First-principles data

BiSnCaBaO₆ (space group #216) by MACE-MPA-0 (machine-learned potential) -> volume per atom 15.4 A^3/atom
FeIr3 (space group Pm-3m), +2.25% uniaxial strain along [110] by GGA-PBEsol -> volume per atom 13.5 A^3/atom
RhIn2 (space group I4/mcm) by SCAN+rVV10 -> volume per atom 19.9 A^3/atom
SnPb₅S₃Te₃ (space group #156), ε_[0001] = +2.4%, uniaxial by r²SCAN -> volume per atom 30.5 A^3/atom
MgBa₂SeO₆ (space group #225), +1.2% (001) biaxial strain by MACE-MPA-0 (machine-learned potential) -> volume per atom 13.3 A^3/atom
zirconium copper phosphide Zr₆CuP₂ (space group #189) by TM -> volume per atom 18.6 A^3/atom
Ta-Mn-Co-Al compound TaMnCoAl (space group #216), +1.6% (110) biaxial strain by HSE -> volume per atom 13.0 A^3/atom
Mn-Fe-Pt-Ni compound MnFe₄Pt₃Ni₄ (space group #47) by GGA-PBEsol -> volume per atom 12.2 A^3/atom
TiAu4 (space group I4/m), +1.5% uniaxial strain along [100] by HISS -> volume per atom 16.8 A^3/atom
trinickel silicide (space group #225) by HSE -> volume per atom 10.5 A^3/atom
Ti2Cr2CN3 (space group Cmm2), +0.5% uniaxial strain along [001] by GGA-PBEsol -> volume per atom 8.9 A^3/atom
ordered In₀.₈Ga₀.₂N (space group #87), ε_[100] = +1.6%, uniaxial by MACE-MPA-0 (machine-learned potential) -> volume per atom 12.4 A^3/atom